EuAuCd in Pnma, #62 was studied in r²SCAN, where its R(450 nm) equals 53 %, its R(550 nm) equals 57 %, its R(633 nm) equals 60 % and its R(650 nm) equals 62 %.